GGA-PBEsol run on Ca2MgNSb (P4/mmm) finished: elastic stiffness coefficient c44 = 66.60 GPa, Voigt-Reuss-Hill Poisson ratio ν_VRH = 0.176, longitudinal wave velocity of the polycrystalline aggregate = 5.997 km s⁻¹, S-wave velocity of the polycrystalline material = 3.761 km s⁻¹, θD from the mean sound velocity = 452.7 K
PET-OMat-S (machine-learned potential) run on La2Rh2AlSi (P4mm) finished: elastic stiffness coefficient c44 = 14.94 GPa, Voigt-Reuss-Hill Poisson ratio ν_VRH = 0.306, longitudinal wave velocity of the polycrystalline aggregate = 3.799 km s⁻¹, S-wave velocity of the polycrystalline material = 2.010 km s⁻¹, θD from the mean sound velocity = 238.3 K
PET-OMAD-S (machine-learned potential) run on AgGaSiSe4 (I-4) finished: elastic stiffness coefficient c44 = 25.73 GPa, Voigt-Reuss-Hill Poisson ratio ν_VRH = 0.288, longitudinal wave velocity of the polycrystalline aggregate = 3.419 km s⁻¹, S-wave velocity of the polycrystalline material = 1.866 km s⁻¹, θD from the mean sound velocity = 213.0 K
MACE-MPA-0 (machine-learned potential) run on SrPdH6 (R-3m) finished: elastic stiffness coefficient c44 = 25.41 GPa, Voigt-Reuss-Hill Poisson ratio ν_VRH = 0.258, longitudinal wave velocity of the polycrystalline aggregate = 4.246 km s⁻¹, S-wave velocity of the polycrystalline material = 2.424 km s⁻¹, θD from the mean sound velocity = 367.5 K
SevenNet-l3i5+D3(BJ) (machine-learned potential) run on CuTaO3 (R-3c) finished: elastic stiffness coefficient c44 = 60.11 GPa, Voigt-Reuss-Hill Poisson ratio ν_VRH = 0.388, longitudinal wave velocity of the polycrystalline aggregate = 5.769 km s⁻¹, S-wave velocity of the polycrystalline material = 2.471 km s⁻¹, θD from the mean sound velocity = 372.7 K
rVV10 run on BaPbI (R-3m) finished: elastic stiffness coefficient c44 = 12.01 GPa, Voigt-Reuss-Hill Poisson ratio ν_VRH = 0.319
MACE-MPA-0 (machine-learned potential) run on LaScPd2Ga2 (P-3m1) finished: elastic stiffness coefficient c44 = 16.16 GPa, Voigt-Reuss-Hill Poisson ratio ν_VRH = 0.354
SevenNet-0 (machine-learned potential) run on Na2SiSeO6 (R3) finished: elastic stiffness coefficient c44 = 24.08 GPa, Voigt-Reuss-Hill Poisson ratio ν_VRH = 0.276, longitudinal wave velocity of the polycrystalline aggregate = 6.434 km s⁻¹, S-wave velocity of the polycrystalline material = 3.579 km s⁻¹, θD from the mean sound velocity = 533.1 K
PET-MAD-S 1.6 (machine-learned potential) run on Cd2Zn3Al (R-3m) finished: elastic stiffness coefficient c44 = 7.30 GPa, Voigt-Reuss-Hill Poisson ratio ν_VRH = 0.416, longitudinal wave velocity of the polycrystalline aggregate = 3.494 km s⁻¹, S-wave velocity of the polycrystalline material = 1.325 km s⁻¹, θD from the mean sound velocity = 173.6 K
SevenNet-0 (machine-learned potential) run on B5PAsSb3 (R3m) finished: elastic stiffness coefficient c44 = 42.16 GPa, Voigt-Reuss-Hill Poisson ratio ν_VRH = 0.335, Vickers hardness predicted by an empirical model = 7.085 GPa, longitudinal wave velocity of the polycrystalline aggregate = 5.941 km s⁻¹, S-wave velocity of the polycrystalline material = 2.959 km s⁻¹, θD from the mean sound velocity = 390.1 K
PET-OMat-S (machine-learned potential) run on GaAl2N2P (I-4m2) finished: elastic stiffness coefficient c44 = 83.62 GPa, Voigt-Reuss-Hill Poisson ratio ν_VRH = 0.282, Vickers hardness predicted by an empirical model = 10.15 GPa, longitudinal wave velocity of the polycrystalline aggregate = 7.793 km s⁻¹, S-wave velocity of the polycrystalline material = 4.297 km s⁻¹, θD from the mean sound velocity = 593.1 K
SevenNet-l3i5 (machine-learned potential) run on HfMnPt2 (I4/mmm) finished: elastic stiffness coefficient c44 = 63.39 GPa, Voigt-Reuss-Hill Poisson ratio ν_VRH = 0.405, longitudinal wave velocity of the polycrystalline aggregate = 3.408 km s⁻¹, S-wave velocity of the polycrystalline material = 1.359 km s⁻¹, θD from the mean sound velocity = 180.5 K
PET-OMat-S+D3(BJ) (machine-learned potential) run on Hf2ZrSnSe8 (P3m1) finished: elastic stiffness coefficient c44 = 13.94 GPa, Voigt-Reuss-Hill Poisson ratio ν_VRH = 0.233
PET-MAD-S 1.6 (machine-learned potential) run on Mo6IrPt (P4/mmm) finished: elastic stiffness coefficient c44 = 120.5 GPa, Voigt-Reuss-Hill Poisson ratio ν_VRH = 0.378, longitudinal wave velocity of the polycrystalline aggregate = 5.066 km s⁻¹, S-wave velocity of the polycrystalline material = 2.243 km s⁻¹, θD from the mean sound velocity = 303.6 K
PET-OMat-S (machine-learned potential) run on Ti5Pt3 (P4/mmm) finished: elastic stiffness coefficient c44 = 68.20 GPa, Voigt-Reuss-Hill Poisson ratio ν_VRH = 0.370
EAM (force field) run on Mo4Ni3 (P6/mmm) finished: elastic stiffness coefficient c44 = 57.76 GPa, Voigt-Reuss-Hill Poisson ratio ν_VRH = 0.292, longitudinal wave velocity of the polycrystalline aggregate = 5.431 km s⁻¹, S-wave velocity of the polycrystalline material = 2.941 km s⁻¹, θD from the mean sound velocity = 403.9 K
PET-MAD-S 1.6 (machine-learned potential) run on BaSiF6 (R-3) finished: elastic stiffness coefficient c44 = 16.15 GPa, Voigt-Reuss-Hill Poisson ratio ν_VRH = 0.248, longitudinal wave velocity of the polycrystalline aggregate = 3.414 km s⁻¹, S-wave velocity of the polycrystalline material = 1.977 km s⁻¹, θD from the mean sound velocity = 274.1 K
SevenNet-l3i5 (machine-learned potential) run on WTaMoRu (P4mm) finished: elastic stiffness coefficient c44 = 80.97 GPa, Voigt-Reuss-Hill Poisson ratio ν_VRH = 0.407, longitudinal wave velocity of the polycrystalline aggregate = 4.808 km s⁻¹, S-wave velocity of the polycrystalline material = 1.905 km s⁻¹, θD from the mean sound velocity = 254.6 K
SevenNet-l3i5+D3(BJ) (machine-learned potential) run on MgAg2SnSe4 (I-42m) finished: elastic stiffness coefficient c44 = 14.17 GPa, Voigt-Reuss-Hill Poisson ratio ν_VRH = 0.404, longitudinal wave velocity of the polycrystalline aggregate = 3.512 km s⁻¹, S-wave velocity of the polycrystalline material = 1.411 km s⁻¹, θD from the mean sound velocity = 158.2 K
MACE-MPA-0 (machine-learned potential) run on Y2Au3Zn (R-3m) finished: elastic stiffness coefficient c44 = 20.71 GPa, Voigt-Reuss-Hill Poisson ratio ν_VRH = 0.353, longitudinal wave velocity of the polycrystalline aggregate = 3.156 km s⁻¹, S-wave velocity of the polycrystalline material = 1.505 km s⁻¹, θD from the mean sound velocity = 183.8 K
GGA-PBEsol run on ScAu2Sn (I4/mmm) finished: elastic stiffness coefficient c44 = 43.28 GPa, direction-averaged ωp = 6.142 eV, in-plane Drude plasma frequency = 6.141 eV, Drude plasma frequency for light polarized along c = 6.144 eV, direction-averaged ρλ = 11.73 10⁻¹⁶ Ω m², basal-plane ρλ = 11.69 10⁻¹⁶ Ω m²
GGA-PBEsol run on SrTiIrGa (F-43m) finished: elastic stiffness coefficient c44 = 8.09 GPa, Voigt-Reuss-Hill Poisson ratio ν_VRH = 0.438, longitudinal wave velocity of the polycrystalline aggregate = 3.840 km s⁻¹, S-wave velocity of the polycrystalline material = 1.277 km s⁻¹, θD from the mean sound velocity = 166.3 K
PET-OMAD-S (machine-learned potential) run on Ba2CaBi2 (P-3m1) finished: elastic stiffness coefficient c44 = 12.60 GPa, highest zone-center phonon frequency of the computed cell = 120.8 cm^-1, formation energy referenced to the P-3m1 phases of Ba3Bi2 and Ca3Bi2 = 44.51 meV/atom, Voigt-Reuss-Hill Poisson ratio ν_VRH = 0.324, longitudinal wave velocity of the polycrystalline aggregate = 2.566 km s⁻¹, S-wave velocity of the polycrystalline material = 1.310 km s⁻¹
PET-MAD-S 1.6 (machine-learned potential) run on Ta2CAs (R3m) finished: elastic stiffness coefficient c44 = 144.7 GPa, Voigt-Reuss-Hill Poisson ratio ν_VRH = 0.257, longitudinal wave velocity of the polycrystalline aggregate = 5.092 km s⁻¹, S-wave velocity of the polycrystalline material = 2.910 km s⁻¹, θD from the mean sound velocity = 398.1 K